Computed values

1. monoclinic ZrO2 (space group P21/c), Cr on Zr's site, charge -2, spin 2, about C1 symmetry, nucleus: Cr with 4 O at 1.98 to 2.12 Å, part of the defect and with the most spin: PBEsol on HSE06 geometries Voronoi atomic spin population ρ 3.578 electrons
2. amorphous SiO2 with a surface OH density of 4.1 nm⁻², reaction (O)2GaMe* + H2O → (O)2Ga(OH)* + CH4 (co-reactant's ligand exchange; following O-H* + GaMe3 → O-GaMe2* + CH4 and then O-H* + O-GaMe2* → (O)2GaMe* + CH4; the grafted Ga is bonded to two O of the surface), simulation box cross-sectional area: 1.45 nm2: transition-state theory on rev-vdW-DF2//r2SCAN+rVV10 (remark: r2SCAN+rVV10 missed its lab check on barriers; one patch of a glass that a learned potential made) base-10 log of the elementary-step rate constant, in s⁻¹, from the adsorbed initial state at 400 °C 1.5
3. Si–O bond cleavage in Si(OH)3-OSiH3 (a cluster model of SiO2) by H3PO4 in aqueous solution, 2 additional explicit H₂O, etchant at 1 mol L⁻¹, associative reaction path: ωB97M-V/SMD//B3LYP-D4 (remark: this method missed its lab check) electronic energy of the reactant complex relative to the isolated reactants -42.1 kJ/mol, E_el(INT1, adduct) − E_el(separated reactants) -20.4 kJ/mol, TS2 electronic energy (H transfer, vs. free reactants) -0.2 kJ/mol, ΔE_el of the Si–O bond-breaking transition state TS3 vs. separated reactants -2.1 kJ/mol, ΔE_elec of the product complex vs. separated reactants -40.1 kJ/mol
4. clean Ti(0001) single-crystal surface, ordered monolayer of the carboxylic acid C9H18O2 (R-COOH → RCOO* + ½ H2, R = octyl), grafting density 5.39 molecules/nm², 2 per simulation cell: rev-vdW-DF2 (remark: r2SCAN+rVV10's magnetism here may be an artefact; a carboxylate has bent over, and binds through its carbon too; without spin, though the layer may be magnetic) number of gauche defects in the chains 0 per cell, mean number of adsorbate–substrate bonds 9 per molecule, average adsorbate–substrate bond length d(O–Ti) 2.12 Å, average adsorbate–substrate bond length d(C–Ti) 2.39 Å
5. grain-boundary diffusion of B in the bcc Mo Σ13 (431)[-111] symmetric tilt boundary: RPBE (remark: the same calculation in r2SCAN missed its lab check) B interstitial migration barrier along [-111] 0.80 eV, B interstitial migration barrier along [2-57] 2.47 eV
6. Ga dangling bond back-bonded to three N atoms near the interface of SiO2 on the polar faces of Al0.25Ga0.75N, 0.6 Å into the Al0.25Ga0.75N from interface 1, the metal face, (0001), of Al0.25Ga0.75N against SiO2, total charge 0, reaction: among the atoms of Ga-H + HF, a step that breaks Ga-H and O-H and forms Al-F, Ga-O, Ga-O and H-H: r2SCAN+rVV10 (remark: one path at one site in one model; a more direct path may be much lower; may include a change elsewhere in the stack; more than one step, with one saddle converged; not checked against measurements) forward energy barrier 0.82 eV, reverse reaction barrier 0.34 eV
7. an extra Rh atom in amorphous SrTiO3, mean over cells' lowest sites: DFT (r2SCAN) (remark: not checked against measurements; a learned potential made the glass) (3+/2+) charge transition level above the VBM 1.25 eV, (2+/1+) charge transition level above the VBM 1.51 eV, (1+/1-) charge transition level above the VBM 2.73 eV
8. bare MgO(100), ordered monolayer of the alcohol C18H38O (R-OH → RO* + H*, R = octadecyl, H* on a surface anion), 3.79 molecules per nm², 1 per cell: rev-vdW-DF2 (remark: not checked against measurements; protons moved, so the layer isn't quite the equation's product) reaction energy per molecule relative to the uncoated surface and gas-phase molecules (negative = favorable) -2.12 eV, monolayer formation energy per unit area from the uncoated surface and the gas (negative if favourable) -8.0 eV/nm²
9. a-InGaZnO (In:Ga:Zn = 2:1:3), Zn atom (bonded to 4 O; 3.80 Å from the defect) at an O vacancy (charge 0; the missing O was bonded to 3 In; nearest metals In at 1.9 Å, In at 2.0 Å, In at 2.6 Å, Ga at 2.7 Å and Ga at 3.2 Å): HSE06 on r2SCAN geometries (remark: such values missed their lab check; a learned potential made the glass; the sign means little, as η is near 1) ⁶⁷Zn quadrupolar coupling constant C_Q -16.2 MHz
10. B4 zinc monoxide, complex formed by Sn replacing Zn and Al replacing Zn, charge +1, Cs symmetry, local vibrational mode: the highest of 7, mainly a stretch of O-Al: DFT (r2SCAN) (remark: its lab check passed, but had no case like this; the structure may be metastable in r2SCAN) mode frequency (harmonic) 729 1/cm, harmonic wavenumber after ¹⁶O → ¹⁸O isotopic substitution of one oxygen atom 1.76 Å from the defect's aluminum 706 1/cm
11. ordered Hf0.5Zr0.5O2 (space group Pc), complex formed by W replacing Hf and La replacing Zr, polar orthorhombic phase, Hf and Zr in alternate (001) planes, charge -3, spin 1, about C1 symmetry, nucleus: Zr with 7 O at 2.06 to 2.22 Å, 3.46 Å from the atom with the most spin: r2SCAN on HSE06 geometries (remark: hardly checked against measurements for such a metal; the isotropic part is numerically unsure by about 3 MHz; the isotropic part lacks core polarization; in a test radical the isotropic part was over 25% off the all-electron value) a_iso(⁹¹Zr) -7.00 MHz
12. CH3CHNCH3* → CH3CNCH3* + H* on η2-CuAl(001) (Al/Cu-terminated, axis convention b < c < a): RPBE//rev-vdW-DF2 (remark: not checked against measurements) surface reaction energy ΔE, each adsorbate in its own cell -0.02 eV
13. ZB indium monophosphide, complex formed by O replacing P and N replacing P, charge 0, spin 1/2, about Cs symmetry, nucleus: P with 4 In at 2.55 to 2.63 Å, 2.63 Å from the atom with the most spin, mean of 2 alike: DD-PBE0 on HSE06 geometries (remark: the isotropic part lacks core polarization) A_iso(³¹P) 155 MHz, anisotropic part of the ³¹P hyperfine tensor, (A∥ − a_iso)/2 20.5 MHz
14. a-InGaZnO (In:Ga:Zn = 1:1:2), In atom (bonded to 5 O; 3.35 Å from the defect) at interstitial H (charge -1; as H on metal; nearest metals Zn at 1.7 Å, Ga at 1.7 Å, Zn at 2.6 Å, Ga at 3.2 Å and In at 3.3 Å): DFT (r2SCAN) (remark: such values missed their lab check, which had only other elements; a learned potential made the glass; usually not the lowest form at this charge; includes a lasting rearrangement of the glass) nuclear quadrupole interaction constant C_Q(¹¹⁵In) 212 MHz, quadrupolar asymmetry 0.12
15. amorphous Ga-Zn oxide (Ga:Zn = 1:2), Ga atom (bonded to 4 O at 1.79 to 1.90 Å), defect-free, quenched sample 6: DFT (r2SCAN) (remark: such values missed their lab check; a learned potential made the glass) gallium-71 quadrupolar coupling C_Q -19.5 MHz, quadrupolar asymmetry 0.64
16. HCHO on Si-terminated NbSi2(10-12) with 15.6 preadsorbed Si atoms per nm², slab area 1.53 × 10⁻¹⁴ cm² per cell: rev-vdW-DF2 (remark: the surface itself rearranges; the layer rearranges into a lower form than its reference; an adsorbed state may be short-lived; the layer has a lower arrangement that the search missed; the layer is metastable) q_Bader(ads) -1.35 e, change in work function due to adsorption -0.25 eV, highest harmonic wavenumber of the adsorbate 2988 1/cm
17. third transition state in the aqueous cleavage of the Si-O bond of SiF3-OSi(NH2)3 (a cluster model of silicon oxynitride) by H3PO4, 3 further explicit waters, etchant at 1 mol/L, associative path; at this point: 2 H transfers: ωB97M-V/SMD//B3LYP-D4 Wiberg bond order between the central Si and the leaving O 0.51, central Si atomic charge (IAO) 1.92 e, IAO charge on the leaving O -0.99 e
18. amorphous In-Ga oxide (In:Ga = 1:5), O atom (bonded to 3 Ga; 2.55 Å from the defect) at an O vacancy (charge +2; the missing O was bonded to 3 Ga; nearest metals Ga at 2.2 Å, Ga at 2.6 Å, Ga at 2.9 Å, Ga at 3.1 Å and Ga at 3.1 Å): HSE06 on r2SCAN geometries (remark: such values missed their lab check; a learned potential made the glass) ¹⁷O NMR quadrupolar coupling parameter C_Q 6.91 MHz
19. indium gallium oxide (amorphous, 1 In per 1 Ga), Ga atom (bonded to 4 O; 3.46 Å from the defect) at an O vacancy holding one H (charge -1; as H on metal; the missing O was bonded to 1 In and 2 Ga; nearest metals Ga at 1.7 Å, In at 2.0 Å, Ga at 3.0 Å, Ga at 3.5 Å and Ga at 3.5 Å): HSE06 on r2SCAN geometries (remark: such values missed their lab check; a learned potential made the glass; it may ionize in a larger cell; metals trap two of the electrons, and in HSE06 such forms are almost never as stable as charge +1; includes a lasting rearrangement of the glass) gallium-71 quadrupolar coupling C_Q -22.3 MHz
20. glassy In2O3, O atom (bonded to 4 In; to 3 In without the defect; 3.19 Å from the defect) at an O vacancy holding one H (charge +1; as H on metal; the missing O was bonded to 3 In; nearest metals In at 2.1 Å, In at 2.2 Å, In at 2.3 Å, In at 3.1 Å and In at 3.2 Å): HSE06 on r2SCAN geometries (remark: such values missed their lab check; a learned potential made the glass; the sign means little, as η is near 1) ¹⁷O NMR quadrupolar coupling parameter C_Q 2.28 MHz
21. titanium(III) nitride (space group Fm-3m), P bound to the N vacancy: PBEsol on rescaled r2SCAN geometries (remark: not checked against measurements; the small cell strains the interstitial, raising its energy) log10 of the vacancy concentration per host atom required to trap 50% of the P at 100 °C -90.1, log10 of the vacancy concentration per host atom required to trap 50% of the P at 400 °C -49.6, log10 of the vacancy concentration per host atom required to trap 50% of the P at 800 °C -30.8
22. Hf–N hydrolysis step in wet etching of surface-oxidized hafnium nitride by aqueous acid (H3O⁺ on the HfF3-NH2 cluster), hydrolysis in 1 M etchant with 3 extra explicit solvent waters: DLPNO-CCSD(T)/CBS//B3LYP-D4 plus ωB97M-V/SMD solvation (remark: this method missed its lab check; includes the metal's uptake of water; the metal may hold too few waters) ΔG of the reactant complex vs. separated reactants (25 °C) -167.9 kJ/mol, Gibbs energy of the transition state relative to the separated reactants (Hf-N breaking and H transfer, 25 °C) -120.0 kJ/mol, Gibbs free energy change from the separated reactants to the product complex at 25 °C -184.3 kJ/mol
23. monoclinic hafnium(IV) oxide (space group P21/c), P replacing O, 4e Wyckoff site with mixed coordination by hafnium (3) and oxygen (1), ⟨d⟩ = 2.19 Å over all neighbours: hybrid DFT (HSE06) P–O nearest-neighbour bond length for charge +7 1.52 Å, P off-site displacement, q = +7 2.51 Å
24. hexagonal gallium mononitride, complex formed by interstitial F and Sc replacing Ga, charge 0, spin 1/2, about Cs symmetry, nucleus: Ga with 4 N at 1.94 to 1.95 Å, 4.15 Å from the atom with the most spin, mean of 2 alike: PBEsol on HSE06 geometries (remark: this charge is never the stable one; the isotropic part lacks core polarization) isotropic hyperfine parameter a(⁶⁹Ga) -2.25 MHz, ⁶⁹Ga anisotropic hyperfine parameter b (A∥ = a + 2b) 2.26 MHz
25. a-InGaZnO (In:Ga:Zn = 2:3:1), O atom (bonded to 1 In and 2 Ga; 3.05 Å from the defect) at an O vacancy (charge 0; the missing O was bonded to 1 In and 2 Ga; nearest metals Ga at 1.6 Å, Ga at 1.6 Å, In at 2.3 Å, Ga at 3.5 Å and Ga at 3.8 Å): HSE06 on r2SCAN geometries (remark: such values missed their lab check; a learned potential made the glass) ¹⁷O NMR quadrupolar coupling parameter C_Q 5.99 MHz
26. H-terminated Si0.5Ge0.5(100)-(2×1), one H per dimer atom, with F replacing H at 0.8 nm⁻², recoil ejection of SiF from the surface, outward-normal kick to the whole SiF group, 2 Si-Si and 1 Si-Ge bonds to the surface, Si 1.57 Å below the highest atom, 1.22 nm² cell, 0 K: r2SCAN+rVV10 on r2SCAN geometries (remark: not checked against measurements) unrelaxed removal energy of neutral SiF (all atoms fixed) 6.43 eV
27. wurtzite AlN with 8.33% Mg and 8.33% Ti on the cation sublattice, (0001) film, in-plane biaxial strain -2%, a single quasi-random Al40Mg4Ti4N48 configuration, best (lowest) unconstrained path found for reversing P in 48 f.u.: HSE06 on r2SCAN+rVV10 geometries (remark: not checked against measurements) energy barrier for polarization reversal 84.0 meV per formula unit
28. borophosphosilicate glass with a 3:2:14 molar ratio of boron to phosphorus to silicon (model composition Si28B6P4O75), reaction B-O + CH3OH → B-OCH3 + H-O of one molecule with one B-O bond, for one 1.37 Å B–O bond chosen for a low-energy transition state, attacked B bonded to 3 O, leaving O bonded to 1 B and 1 Si with a bond angle of 125°: r2SCAN+rVV10 (remark: this method missed its lab check on reaction energies; the glass is a bond-switching model) overall reaction energy from the free gas molecule and guest-free glass to the product (negative if downhill) -0.25 eV
29. CH3CH2O adsorbate on Ir(111) with a preadsorbed Me-amd density of 2.5 nm⁻², 1.61 nm² cell, Me-amd: N,N'-dimethylacetamidinate: rev-vdW-DF2 (remark: this method missed its lab check on clean surfaces) formation energy referenced to gas-phase CH4, H2O and H2 1.51 eV
30. bulk ZnF2 (space group P42/mnm), etch reaction ZnF2(s) + THF(g) → ZnF2(THF)(g): r2SCAN+rVV10 ΔE_rxn per atom removed (overall reaction) 1.95 eV
31. deposition of one formula unit of solid WSi2 from one WCl5(g) and 9/2 SiH2Cl2(g), releasing 5/2 SiCl2(g) and 9 HCl(g): CCSD(T) with measured sublimation enthalpies and rev-vdW-DF2's formation energy of the solid ΔH_r at 298 K 5.35 eV
32. a-InGaZnO (In:Ga:Zn = 1:3:2), O atom (bonded to 1 In, 1 Ga and 2 Zn; 3.18 Å from the defect) at an O vacancy (charge +2; the missing O was bonded to 1 In and 2 Ga; nearest metals Ga at 2.4 Å, In at 2.5 Å, Ga at 2.5 Å, Zn at 2.9 Å and Zn at 3.3 Å): DFT (r2SCAN) (remark: such values missed their lab check; a learned potential made the glass) ¹⁷O NMR quadrupolar coupling parameter C_Q 2.24 MHz, quadrupolar asymmetry 0.34